Crystal	Symmetry	Case	Functional	Remark	ΔHf [eV per atom]
ordered Al₀.₅In₀.₅N	R3̄m, No. 166	-	MACE-MPA-0 (machine-learned potential)	-	-0.38
ordered Sb₂S₁.₅Te₁.₅	C2/m, No. 12	-	PET-MAD-S 1.6+D3(BJ) (machine-learned potential)	-	-0.21
ordered PtS₀.₄Se₁.₆	C2/m, No. 12	-	PBE+D3(BJ)	-	-0.39
BN	Fmm2, No. 42	two-dimensional crystal, 1 layer	optB88-vdW	-	-1.36
NiSeS	P2₁/c, No. 14	-	PET-OMat-S (machine-learned potential)	-	-0.21
InBGa₄Al₆Sb₁₂	Cm, No. 8	-	PET-OMAD-S (machine-learned potential)	-	-0.05
Rb₂SnI₆	Fm3̄m, No. 225	-	LDA	-	-1.48
MgIn₂Sn	Cmmm, No. 65	-	GGA-PBEsol	-	-0.07
ordered Hf₀.₆Zr₀.₄N	R3̄m, No. 166	-	r2SCAN+SOC	doubtful: it includes the strain energy of another functional's geometry	-1.91
LiBiTi2O6	R3	-	GGA-PBE	doubtful: it includes the strain energy of another functional's geometry	-2.41
CoNi3H4	Pm-3m	-	GGA-PBEsol	-	-0.09
HfSSe	P3m1	sheet, 1 layer	GGA-PBE	doubtful: it includes the strain energy of another functional's geometry	-1.52
In6AlP5As2	R3m	-	GGA-PBE	-	-0.27
Pb2SiGeO6	Cm	-	PBE+D3	doubtful: it includes the strain energy of another functional's geometry	-1.51
ordered Ga₀.₂Al₀.₈P	I4̄m2, No. 119	-	revPBE+D3(BJ)	doubtful: it includes the strain energy of another functional's geometry	-0.48
monoclinic AlNbO₄	-	-	SevenNet-0 (machine-learned potential)	-	-2.80